| Compound | Case | Functional | Remark | log K_eq at 25 °C |
|---|---|---|---|---|
| the aqueous equilibrium [SiO(H2SiO4)(OH)2]²⁻ + H4SiO4 ⇌ [SiO(H2SiO4)(H3SiO4)(OH)]²⁻ + H2O | ligand, in any protonation state: silicate | ωB97M-V/C-PCM//B3LYP-D4 with no outer waters | not checked against measurements, and ωB97M-V/SMD's mean absolute error on binding constants is 8.1 log units | 9.2 |
| reaction [MoO2(OH)2(H2O)] + C2H5NO2 ⇌ [MoO2(C2H4NO2)(OH)(H2O)] + H2O in aqueous solution | ligand, in any protonation state: glycinate | DLPNO-CCSD(T)/CBS//B3LYP-D4 plus ωB97M-V/SMD solvation with no outer waters | not checked against measurements, and ωB97M-V/SMD's mean absolute error on binding constants is 8.1 log units | 5.2 |
| the aqueous equilibrium [MoO2F3(H2O)]⁻ + HF ⇌ [MoOF4(OH)]⁻ + H2O | - | LC-ωPBE-D3(BJ)/SMD//B3LYP-D4 with no outer waters | not checked against measurements, and ωB97M-V/SMD's mean absolute error on binding constants is 8.1 log units | -3.4 |
| reaction [SnF2(OH)2(H2O)2] + HF ⇌ [SnF3(OH)(H2O)2] + H2O in aqueous solution | - | PBE0-D3(BJ)/SMD//B3LYP-D4 with no outer waters | not checked against measurements, and ωB97M-V/SMD's mean absolute error on binding constants is 8.1 log units | 5.9 |